Simulation summary

At the r²SCAN level, TiSc2Si in Pbcm (remark: the magnetic order is undecided) shows a highest magnetic moment on any atom of 0.82 Bohr magnetons, a magnetisation μ0M of 0.13 T and an abs((N_↑ − N_↓)/(N_↑ + N_↓)) at EF of 11 %.
According to HSE, CdMn2UO6 in R3 (temperature: 300) (remark: without scattering by spins) has a lattice thermal conductivity along the most conductive direction at 300 K from the Boltzmann transport equation with HSE06 of 2.16 W m-1 K-1, a HSE06-BTE average κ_lat at 300 K with no isotope scattering of 2.14 W m-1 K-1, a κL along a at 300 K (HSE06, BTE) of 2.16 W m-1 K-1, a b-axis lattice thermal conductivity at 300 K (HSE06, phonon BTE) of 2.16 W m-1 K-1 and a lattice thermal conductivity along the c axis at 300 K (BTE, HSE06) of 2.09 W m-1 K-1.